Simulation summary

r²SCAN+rVV10 run on clean Si(111)-2×2 with adatoms, reaction SbCl3(g) → SbCl2* + Cl* (dissociative adsorption; SbCl2 goes to the Si rest atom and Cl to the Si adatom) at an adatom and the nearest rest atom (bare Si and bare Si), 1.54 nm² cell finished: R(Sb-Si) in the transition-state geometry, new bond = 3.18 angstrom, R(Cl-Si) in the transition-state geometry, new bond = 2.94 angstrom, R(Sb-Cl) in the transition-state geometry, bond broken = 2.44 angstrom, minimum possible magnitude of the imaginary frequency at the saddle point = 24 cm⁻¹